Crystal & Symmetry & Case & Theory & Result \\
\hline
kesterite Cu2ZnGeS4 & I-4 & Te substituting for Cu (site 2 of 2), 1 in 8 & HSE06 & calculated HOMO-LUMO gap 0.881 eV; total magnetic moment per cell 1 Bohr magnetons; largest atomic spin magnetic moment 0.312 Bohr magnetons \\
MgZn5S3Te3 & P3m1 & Sb substituting for S (site 1 of 3), 1 in 9 & LDA & calculated HOMO-LUMO gap 0.000 eV \\